{"compound": "M-phase (P21/c) Hf0.5Zr0.5O2 (-101) film with 8 layers of metal ions and vacuum on both sides", "system": "hafnium planes alternating with zirconium planes, each surface having 2 oxygen atom(s) per 35 Å² cell replaced with 2 fluorine atoms apiece", "method": "r2SCAN+rVV10", "remark": "not checked against measurements", "avg. bond length of surface O (CN = 3) [angstrom]": 2.07, "mean Bader charge q_B of μ_3-O at the surface [e]": -1.29}
{"compound": "a free-standing (111) film of 5 cation layers cut from cubic P-43m ZrO2", "system": "at -1.5% biaxial strain, bare, held to its symmetry", "method": "r2SCAN+rVV10", "remark": "not checked against measurements; keeps its phase only while its symmetry is held", "average M–O_3c bond length on the negative polar face [angstrom]": 2.21, "average net Bader charge of O with 3 cation neighbors at the P− surface [e]": -1.34, "average M–O_4c bond length on the negative polar face [angstrom]": 2.19, "average net Bader charge of O with 4 cation neighbors at the P− surface [e]": -1.35}
{"compound": "unsupported (011) nanosheet comprising 8 cationic layers of antipolar Pbca-HfO2", "system": "indices for (a, b, c) = (10.0, 5.2, 5.0) Å, 3 H2O(ads) per 72 Å² on each side", "method": "r2SCAN+rVV10", "remark": "not checked against measurements", "avg. bond length of surface O (CN = 3) [angstrom]": 2.12, "mean Bader charge q_B of μ_3-O at the surface [e]": -1.31, "average bond length of surface OH bonded to 1 metal atom [angstrom]": 1.98, "average Bader charge of surface OH bonded to 1 cation [e]": -0.66, "mean metal–ligand bond length of surface OH species attached to 2 metal centres [angstrom]": 2.16, "average Bader charge of surface OH bonded to 2 cations [e]": -0.68}
{"compound": "self-standing CeO2(110) film of 7 cationic layers derived from the bulk Fm-3m fluorite structure", "system": "bare surfaces", "method": "r2SCAN+rVV10", "remark": "not checked against measurements", "avg. bond length of surface O (CN = 3) [angstrom]": 2.31}
{"compound": "a free-standing (100) film of 6 cation layers cut from body-centred tetragonal (P42/mnm) ZnO", "system": "indexed on a 5.5 × 5.5 × 3.3 Å cell, bare", "method": "r2SCAN+rVV10", "remark": "not checked against measurements", "avg. bond length of surface O (CN = 3) [angstrom]": 1.88, "mean Bader charge q_B of μ_3-O at the surface [e]": -1.23, "avg. bond length of surface O (CN = 4) [angstrom]": 1.97, "mean Bader charge q_B of μ_4-O at the surface [e]": -1.26}
{"compound": "a free-standing (100) film of 6 cation layers cut from θ (C2/m) Al2O3", "system": "indexed on a 11.8 × 2.9 × 5.6 Å cell, 2×1 cell, with 1 × (O added as a peroxide) on each face per 33 Å² cell", "method": "r2SCAN+rVV10", "remark": "not checked against measurements", "avg. bond length of surface O (CN = 3) [angstrom]": 1.83, "mean Bader charge q_B of μ_3-O at the surface [e]": -1.64, "mean bond length of peroxide O bound to 2 cations (at the surface) [Å]": 1.90, "mean Bader charge of peroxide O bound to 2 cations (at the surface) [e]": -0.88}
{"compound": "a free-standing (001) film of 6 cation layers cut from β (C2/m) Ga2O3", "system": "indexed on a 12.2 × 3.0 × 5.8 Å cell, 2×1 cell, with 5 H2O taken up on each face per 37 Å² cell", "method": "r2SCAN+rVV10", "remark": "not checked against measurements", "avg. bond length of surface O (CN = 3) [angstrom]": 1.88, "mean Bader charge q_B of μ_3-O at the surface [e]": -1.30, "avg. bond length of surface O (CN = 4) [angstrom]": 2.01, "mean Bader charge q_B of μ_4-O at the surface [e]": -1.31, "average bond length of surface OH bonded to 1 metal atom [angstrom]": 1.84, "average Bader charge of surface OH bonded to 1 cation [e]": -0.64}